First-principles data

DD-PBE0 predicts that O interstitial defect in a low-density amorphous InGaZnO₄ network (5.53 g cm⁻³) (at a site where it rests at charge 0 as a peroxide ion, with O bonded to Zn at 1.98 Å, In at 2.17 Å, and O bonded to Ga at 1.99 Å, Zn at 2.05 Å, In at 2.57 Å) (remark: a learned potential made the glass; not checked against measurements, and a related check on crystals missed; one site in one model) has a transition level ε(2−/0) measured down from the CBM of 1.35 eV and a transition level ε(2−/0) measured from the VBM of 2.43 eV.

HSE06 (relaxed in HSE06) gives a-In-Ga-Zn-O (In:Ga:Zn = 2:3:1) containing an O_i defect (at a site where it rests at charge 0 as a peroxide ion, with O bonded to Ga at 1.95 Å, In at 2.11 Å, and O bonded to Ga at 2.09 Å, In at 2.17 Å, In at 2.27 Å) (remark: a learned potential made the glass; not checked against measurements, and a related check on crystals missed; the RPA puts such levels lower in energy; one site in one model) a transition level ε(2−/0) measured down from the CBM of 1.20 eV.

DD-PBE0 gives the Cl_O defect in a-In-Ga-O (In/Ga = 2/1) (nearest neighbors of the original O atom: Ga (1.85 Å), In (2.17 Å), In (2.18 Å), Ga (2.23 Å)) (remark: a learned potential made the glass; not checked against measurements; one site in one model) a transition level ε(1−/1+) measured down from the CBM of -0.55 eV.

HISS predicts that the F_O defect in a-In-Ga-O (In/Ga = 1/5) (at an O site with original Ga–O bond lengths of 1.85, 1.87 and 1.95 Å) (remark: a learned potential made the glass; not checked against measurements; one site in one model; may include the glass's own relaxation; the ion has left its site, so it's more like an interstitial near a neutral vacancy) has a transition level ε(1−/1+) measured down from the CBM of -0.12 eV.

r2SCAN+rVV10 predicts that Ag adatom on free-standing monolayer h-BN (remark: the conduction band edge is a weakly bound state; such values missed their lab check) has a donor ionization energy (0/1+) of 4.70 eV and a transition level ε(1−/0) measured down from the CBM of 1.04 eV.

hybrid DFT (HSE06) gives the N_O defect in a-In-Ga-O (In/Ga = 1/2) (4-site average, replaced O surrounded by 2 In and 1 Ga) (remark: a learned potential made the glass; not checked against measurements, and a related check on crystals missed; a single hole may be bound too weakly) a donor ionization energy (0/1+) of 1.18 eV, a transition level ε(1−/0) measured down from the CBM of 0.95 eV, a transition level ε(0/1+) measured from the VBM of 1.70 eV and an acceptor ionization energy (1−/0) of 1.94 eV.

HISS gives N on O's site in amorphous In-Zn oxide (In:Zn = 1:2) (at an O site originally bonded to In at 2.11 Å, In at 2.13 Å, In at 2.26 Å, In at 2.32 Å) (remark: a learned potential made the glass; not checked against measurements, and a related check on crystals missed; one site in one model; includes a lasting rearrangement of the glass) a transition level ε(1−/1+) measured down from the CBM of 1.02 eV and a transition level ε(1−/1+) measured from the VBM of 1.92 eV.